Simulation summary

According to r²SCAN+D3(BJ), ordered TiSSe0.5Te0.5 [P3m1, trigonal] has a lowest optical phonon frequency at Γ (imaginary shown as negative) of 32.93 cm^-1.

According to rMS-RPBEl, LuTi2Ga4 [I4/mmm] (+3.6% uniaxial strain along [001], other dimensions held) has a mean density of states in a window of roughly ±0.2 eV centred on EF of 0.829 states/eV per atom, a ΔE vs. the undeformed cell of 12.68 meV per atom and a stress along the uniaxial loading direction (positive for tension) of 5.469 GPa.

According to DFT (PBEsol), Lu2SiSe [R-3m, rhombohedral] has a bulk elastic modulus of 75 GPa.

At the BLYP level, ordered Zr0.5Ti0.5ZnSi2 [P4mm, tetragonal] shows a ΔEf of -0.18 eV atom⁻¹.